[DFT (r2SCAN)] AlGaZnTi (space group Pmmm, orthorhombic): EPC constant λ = 0.16, partial λ of the lowest three phonon branches relative to λ_tot = 18 %, T_c = 0.00 K, superconducting critical temperature T_c (anisotropic calculation) = 0.00 K, electronic heat capacity coefficient renormalised by electron-phonon coupling = 3.1 mJ/(K² mol of formula units), Fermi-level density of states g(E_F) summed over spin = 0.28 per eV per atom